formula  space group  functional  result
ScPdAg intermetallic  Cmcm  SevenNet-0 (machine-learned potential)  shear modulus (Hill average) 23.99 GPa; Young's modulus (Hill average) 67.04 GPa; Poisson's ratio (Hill average) 0.397; longitudinal speed of sound in a polycrystal 4.194 km/s; transverse speed of sound in a polycrystal 1.732 km/s; elastic Debye temperature 222.9 K
Zn5STe4  Imm2  Stillinger-Weber (force field)  shear modulus (Hill average) 26.56 GPa; Young's modulus (Hill average) 70.66 GPa; Poisson's ratio (Hill average) 0.330; longitudinal speed of sound in a polycrystal 4.391 km/s; transverse speed of sound in a polycrystal 2.210 km/s; elastic Debye temperature 247.3 K
Zr3TaC2N2  R-3m  PET-OMAD-S (machine-learned potential)  shear modulus (Hill average) 144.7 GPa; Young's modulus (Hill average) 362.9 GPa; elastic constant C11 424.4 GPa; elastic constant C12 136.1 GPa; elastic constant C13 175.3 GPa; elastic constant C33 394.2 GPa
NbCr6Sn3Ge3 (niobium chromium tin germanide)  P3m1  MACE-MPA-0 (machine-learned potential)  shear modulus (Hill average) 45.39 GPa; Young's modulus (Hill average) 121.9 GPa; highest zone-centre vibration of the computed cell 242.5 cm⁻¹; Poisson's ratio (Hill average) 0.343; longitudinal speed of sound in a polycrystal 4.825 km/s; transverse speed of sound in a polycrystal 2.361 km/s
Y6Cu6TeSe2  P-62m  PET-OMAD-S (machine-learned potential)  shear modulus (Hill average) 26.71 GPa; Young's modulus (Hill average) 71.58 GPa; highest zone-centre vibration of the computed cell 269.5 cm⁻¹; energy of mixing from Y2Cu2Te and Y2Cu2Se in the P-6m2 structure 3.502 meV/atom; Poisson's ratio (Hill average) 0.340; longitudinal speed of sound in a polycrystal 4.208 km/s
YLu3S4Te2  C2  PET-OMat-S (machine-learned potential)  shear modulus (Hill average) 24.79 GPa; Young's modulus (Hill average) 63.26 GPa; highest zone-centre vibration of the computed cell 317.4 cm⁻¹; energy of mixing from Lu2S2Te and Y2S2Te in the Immm structure 1.254 meV/atom; Poisson's ratio (Hill average) 0.276; longitudinal speed of sound in a polycrystal 3.740 km/s
Ca3Zn4  Immm  PET-MAD-S 1.6 (machine-learned potential)  shear modulus (Hill average) 14.22 GPa; Young's modulus (Hill average) 37.43 GPa; Poisson's ratio (Hill average) 0.316; longitudinal speed of sound in a polycrystal 3.763 km/s; transverse speed of sound in a polycrystal 1.953 km/s; elastic Debye temperature 224.7 K
Cd2Zn3HgS5Te  P1  PET-OMat-S (machine-learned potential)  shear modulus (Hill average) 22.54 GPa; Young's modulus (Hill average) 59.48 GPa; highest zone-centre vibration of the computed cell 298.5 cm⁻¹; energy of mixing from Cd2Zn4S5Te and Cd2Hg4S5Te in the P3 structure -3.645 meV/atom; Poisson's ratio (Hill average) 0.320; longitudinal speed of sound in a polycrystal 4.070 km/s
NbPtAg4 intermetallic  P2/m  PET-MAD-S 1.6 (machine-learned potential)  shear modulus (Hill average) 23.11 GPa; Young's modulus (Hill average) 65.43 GPa; Poisson's ratio (Hill average) 0.416; longitudinal speed of sound in a polycrystal 3.708 km/s; transverse speed of sound in a polycrystal 1.408 km/s; elastic Debye temperature 184.7 K
Sc2Zr2Ag  I4/mmm  SevenNet-l3i5 (machine-learned potential)  shear modulus (Hill average) 19.74 GPa; Young's modulus (Hill average) 53.68 GPa; elastic constant C11 85.13 GPa; elastic constant C12 55.44 GPa; elastic constant C13 52.57 GPa; elastic constant C33 82.31 GPa
GaBiTe2 (gallium bismuth telluride)  R-3m  PET-MAD-S 1.6 (machine-learned potential)  shear modulus (Hill average) 20.14 GPa; Young's modulus (Hill average) 50.24 GPa; elastic constant C11 59.84 GPa; elastic constant C12 13.72 GPa; elastic constant C13 26.64 GPa; elastic constant C33 44.61 GPa
MgPdAu6 intermetallic  I4/mmm  PET-OMAD-S (machine-learned potential)  shear modulus (Hill average) 34.29 GPa; Young's modulus (Hill average) 95.57 GPa; elastic constant C11 184.1 GPa; elastic constant C12 135.3 GPa; elastic constant C13 131.9 GPa; elastic constant C33 180.0 GPa
SrMg2O3 (strontium magnesium oxide)  Immm  SevenNet-l3i5 (machine-learned potential)  shear modulus (Hill average) 65.38 GPa; Young's modulus (Hill average) 163.1 GPa; Poisson's ratio (Hill average) 0.247; longitudinal speed of sound in a polycrystal 6.937 km/s; transverse speed of sound in a polycrystal 4.019 km/s; elastic Debye temperature 570.8 K
InAlPAs  P2221  GGA-PBEsol  shear modulus (Hill average) 34.98 GPa; Young's modulus (Hill average) 89.93 GPa; Poisson's ratio (Hill average) 0.285; Vickers hardness (empirical estimate) 5.283 GPa; longitudinal speed of sound in a polycrystal 5.216 km/s; transverse speed of sound in a polycrystal 2.859 km/s
BaPdSn intermetallic  P213  SevenNet-0 (machine-learned potential)  shear modulus (Hill average) 4.57 GPa; Young's modulus (Hill average) 13.21 GPa; elastic constant C11 41.32 GPa; elastic constant C12 37.87 GPa; elastic constant C44 8.58 GPa; Poisson's ratio (Hill average) 0.444
Sr2RuH6 (strontium ruthenium hydride)  Fm-3m  r²SCAN  shear modulus (Hill average) 34.73 GPa; Young's modulus (Hill average) 85.45 GPa; elastic constant C11 109.5 GPa; elastic constant C12 24.41 GPa; elastic constant C44 30.33 GPa; Poisson's ratio (Hill average) 0.230
dipalladium silicide  Fm-3m  PET-OMat-S (machine-learned potential)  shear modulus (Hill average) 35.36 GPa; Young's modulus (Hill average) 98.66 GPa; elastic constant C11 195.5 GPa; elastic constant C12 137.7 GPa; elastic constant C44 40.46 GPa; Poisson's ratio (Hill average) 0.395
Mg4Cd6SeS3Te6  C2  SevenNet-0 (machine-learned potential)  shear modulus (Hill average) 12.17 GPa; Young's modulus (Hill average) 33.12 GPa; highest zone-centre vibration of the computed cell 279.2 cm⁻¹; energy of mixing from Mg2Cd3Se2Te3 and Mg2Cd3S2Te3 in the I-4m2 structure -0.381 meV/atom; Poisson's ratio (Hill average) 0.361; longitudinal speed of sound in a polycrystal 3.527 km/s
TiV3 intermetallic  P4/nmm  SevenNet-l3i5 (machine-learned potential)  shear modulus (Hill average) 24.88 GPa; Young's modulus (Hill average) 70.76 GPa; elastic constant C11 210.6 GPa; elastic constant C12 119.0 GPa; elastic constant C13 119.8 GPa; elastic constant C33 229.1 GPa
Cd4SiGeSe8  Amm2  MACE-MPA-0+D3(BJ) (machine-learned potential)  shear modulus (Hill average) 11.51 GPa; Young's modulus (Hill average) 30.78 GPa; highest zone-centre vibration of the computed cell 406.9 cm⁻¹; Poisson's ratio (Hill average) 0.337; longitudinal speed of sound in a polycrystal 3.039 km/s; transverse speed of sound in a polycrystal 1.507 km/s
Mg2Cd3S4Te  I-4m2  GGA-PBEsol  shear modulus (Hill average) 16.27 GPa; Young's modulus (Hill average) 44.40 GPa; elastic constant C11 85.49 GPa; elastic constant C12 35.74 GPa
MgIn2SeSTe2  P1  PBE0-1/3  shear modulus (Hill average) 15.11 GPa; Young's modulus (Hill average) 38.45 GPa; highest zone-centre vibration of the computed cell 320.2 cm⁻¹; energy of mixing from MgIn2Se2Te2 and MgIn2S2Te2 in the C2 structure 0.223 meV/atom; Poisson's ratio (Hill average) 0.272; longitudinal speed of sound in a polycrystal 3.216 km/s
Cr12IrRh3 intermetallic  Fm-3  SevenNet-l3i5 (machine-learned potential)  shear modulus (Hill average) 58.05 GPa; Young's modulus (Hill average) 161.8 GPa; highest zone-centre vibration of the computed cell 314.5 cm⁻¹; energy of mixing from Cr3Ir and Cr3Rh in the Pm-3n structure -2.180 meV/atom; Poisson's ratio (Hill average) 0.394; longitudinal speed of sound in a polycrystal 5.952 km/s
Cs4Pd2Te3Se  Pm  MACE-MPA-0 (machine-learned potential)  shear modulus (Hill average) 5.73 GPa; Young's modulus (Hill average) 15.64 GPa; highest zone-centre vibration of the computed cell 177.8 cm⁻¹; Poisson's ratio (Hill average) 0.365; longitudinal speed of sound in a polycrystal 2.264 km/s; transverse speed of sound in a polycrystal 1.045 km/s